Calculated properties

| Compound | Symmetry | Theory | Lowest zone-centre optic mode frequency (negative when imaginary) [1/cm] | Mean clamped-ion dielectric constant | Isotropically averaged refractive index n(λ → ∞) |
|---|---|---|---|---|---|
| GeLi₂RaSe₄ | #121 | r²SCAN+D3(BJ)-ATM | 55.63 | 5.094 | 2.257 |